First-principles data

Formula  Symmetry  Case  Method  Remark  Result
amorphous In-Ga-Zn oxide (In:Ga:Zn = 2:1:3)  -  O atom (bonded to 2 In and 2 Zn; 2.60 Å from the defect) at an O vacancy (charge +2; the missing O was bonded to 1 In, 1 Ga and 2 Zn; nearest metals Zn at 2.1 Å, Zn at 2.1 Å, In at 2.4 Å, Ga at 2.6 Å and In at 3.0 Å)  r2SCAN  not checked against measurements; a learned potential made the glass; without the cell's charged background, about 0.2 eV higher per unit of positive charge; with the core hole its sign may differ  initial-state O 1s binding-energy shift (relative to its element's mean in the defect-free film) -0.30 eV; initial-state O 1s binding-energy shift (relative to the same atom without the defect) 0.18 eV
amorphous In-Ga-Zn oxide (In:Ga:Zn = 4:1:1)  -  In atom (bonded to 5 O; 3.45 Å from the defect) at an O vacancy holding one H (charge -1; as H on metal; the missing O was bonded to 4 In; nearest metals In at 1.8 Å, In at 2.0 Å, In at 2.6 Å, In at 2.8 Å and In at 3.4 Å)  r2SCAN  such values missed their lab check, which had only other elements; a learned potential made the glass; it may ionize in a larger cell; metals trap two of the electrons, and in HSE06 such forms are almost never as stable as charge +1  quadrupole coupling C_Q of ¹¹⁵In 285 MHz; field-gradient asymmetry η 0.87
AlN  -  vacancy on the nitrogen sublattice, charge -2, spin 1/2, about Cs symmetry, nucleus: N with 4 Al at 1.87 to 2.02 Å, 2.02 Å from the atom with the most spin, mean of 2 alike  r2SCAN on HSE06 geometries  the sign means little, as η is near 1  quadrupole coupling eQVzz/h of ¹⁴N -0.40 MHz
α-quartz SiO₂  P3₂21  nitrogen–phosphorus defect pair (N_O–P_Si), charge +1, spin 1/2, about C1 symmetry, nucleus: O with 1 P at 1.53 Å and 1 Si at 1.67 Å, 2.52 Å from the atom with the most spin  HSE06  -  isotropic ¹⁷O hyperfine coupling a -16.3 MHz; axial ¹⁷O hyperfine coupling b (A∥ = a + 2b) -7.65 MHz; quadrupole coupling eQVzz/h of ¹⁷O -7.24 MHz; field-gradient asymmetry η 0.23; net spin on the atom (in its Voronoi cell) 0.039 electrons; net s spin on the atom (in its PAW sphere) 0.002 electrons
aqueous [SiO(C₂H₃NO₂)(OH)₂]²⁻ ion  -  tetrahedral, singlet, ligand bound by 1 O on N; ligand, in any protonation state: acetohydroxamate  B3LYP-D4/C-PCM with no outer waters  -  O-H bond length of the most positive H 0.968 Å; zero-point energy 228.7 kJ/mol; coordination number of Si 4
am-In₂O₃  -  In atom (bonded to 6 O; to 5 O without the defect; 3.84 Å from the defect) at an O vacancy (charge +2; the missing O was bonded to 4 In; nearest metals In at 2.2 Å, In at 2.3 Å, In at 2.3 Å, In at 2.7 Å and In at 3.6 Å)  r2SCAN  such values missed their lab check, which had only other elements; a learned potential made the glass; includes a lasting rearrangement of the glass; the sign means little, as η is near 1  quadrupole coupling C_Q of ¹¹⁵In -190 MHz; field-gradient asymmetry η 0.99
gas-phase dissociative electron attachment e⁻ + Si(nPr)Cl2 → SiCl2 + nPr⁻  -  -  PBE0-D3(BJ)//ωB97X-D3(BJ)  not checked against measurements  thermochemical threshold energy at 0 K 2.21 eV
gas-phase reaction BMe2(OCH2CF3) → BMe2 + OCH2CF3  -  -  a collision-limit estimate on r2SCAN-D4//PBE0-D3(BJ)  not checked against measurements  log10 of an upper bound on the high-pressure rate constant in s⁻¹ (200 °C) -39.3; log10 of an upper bound on the high-pressure rate constant in s⁻¹ (300 °C) -28.8; log10 of an upper bound on the high-pressure rate constant in s⁻¹ (400 °C) -21.5
beta-Si₃N₄  -  substitutional magnesium impurity at the silicon site, charge -1, spin 1/2, about Cs symmetry, nucleus: N with 3 Si at 1.72 to 1.74 Å, 2.76 Å from the atom with the most spin, mean of 2 alike  r2SCAN on HSE06 geometries  -  quadrupole coupling eQVzz/h of ¹⁴N -2.24 MHz; net spin on the atom (in its Voronoi cell) 0.020 electrons
transition state of the gas-phase reaction Hf(CH3O)3Cp + SiH3NHSiH3 → Hf(N(SiH3)2)(CH3O)2Cp + CH3OH  -  singlet path; second reactant: a molecular model of an imide bridge; surface modeled: silicon nitride  ωB97X-D3(BJ)  -  magnitude of the imaginary frequency 1034 cm-1; total Hirshfeld charge on the first reactant's atoms 0.09 e
CsAgCl₃  I4/mmm  r2SCAN structure  PBEsol + Boltzmann transport with a constant mean free path  the same calculation in r2SCAN missed its lab check; without dispersion, so weakly bound layers or chains may lie too far apart; the mean Hall coefficient's sign depends on the scattering that is assumed; so anisotropic that a polycrystal's value can lie far from the mean  ordinary weak-field Hall coefficient at 295 K (negative if electron-like) (field along a) 21.2 ×10⁻¹⁰ m³/C; ordinary weak-field Hall coefficient at 295 K (negative if electron-like) (field along c) -52.8 ×10⁻¹⁰ m³/C; ordinary weak-field Hall coefficient at 295 K (negative if electron-like) (averaged over directions) -3.45 ×10⁻¹⁰ m³/C
the reaction CH3O* → HCHO* + H* on Ir(111)  -  -  RPBE//rev-vdW-DF2  -  activation barrier from the adsorbed reactant 0.28 eV